DFT results

- aluminum nitride, Ba incorporated on the Al sublattice, in the q = -1 charge state: r²SCAN Ba self-force constant along the softest principal axis 16.1 eV/Å², intermediate principal value of the onsite force-constant tensor Φ_ii of the barium atom 16.1 eV/Å², on-site IFC of Ba (stiffest axis) 18.1 eV/Å²